{"compound": "Ca1 Fe1 O1 S1", "space_group": "Cmc21", "system": "at 4 GPa", "method": "DFT-PBE", "net magnetization [μ_B/atom]": 0.00}
{"compound": "S5 Ta1 V1", "space_group": "Pm", "system": "at 6 GPa", "method": "DFT-PBE", "net magnetization [μ_B/atom]": 0.00}
{"compound": "Al1 O6 Sm2 Ti1", "space_group": "P4/mmm", "system": "at 4.5 GPa", "method": "DFT-PBE", "net magnetization [μ_B/atom]": 1.10}
{"compound": "Mn1 O6 Sr2 V1", "space_group": "Pmm2", "system": "on the lattice of Ba2MnVO6", "method": "DFT-HSE06", "net magnetization [μ_B/atom]": 0.40}